{"compound": "La3YO6 (lanthanum yttrium oxide)", "space_group": "No. 206", "method": "HSE06 hybrid DFT", "HSE06 minimum same-k energy spacing from the lowest conduction band to the next near the conduction band minimum (up to 5 eV) [eV]": 0.81}
{"compound": "orthorhombic PZO", "method": "HSE06 hybrid DFT", "HSE06 minimum same-k energy spacing from the lowest conduction band to the next near the conduction band minimum (up to 5 eV) [eV]": 0.00}